Calculated properties

WMoP2I2 (Pmc21), at 2 GPa / optB88-vdW / calculated band-gap energy: 0.00 eV